Simulation summary

4H-silicon carbide (P63mc), H_i, 4H polytype, charge 0, spin 1/2, about C3v symmetry, nucleus: H with 3 Si at 1.94 Å and 3 C at 2.09 to 2.10 Å, part of the defect and with the most spin by DD-PBE0 on HSE06 geometries (remark: this charge is never the stable one) -> isotropic hyperfine constant a of the ¹H nucleus 1013 MHz, electron–nuclear dipolar coupling A_dip of ¹H (A∥ = A_iso + 2A_dip) 0.07 MHz, net spin within the atom's Voronoi cell 0.463 electrons